Ga on the In site (GaIn) in indium gallium zinc oxide (P2/m) (Ga and Zn ordered in rows, charge 0, on the In site with 6 O at 2.17 to 2.23 Å, atom: Ga with 6 O at 2.01 to 2.12 Å, part of the defect) was studied in r²SCAN, where its ground-state Bader charge of Ga equals 1.95 e and its Ga Bader charge variation ΔQ with respect to the perfect lattice equals 0.02 e.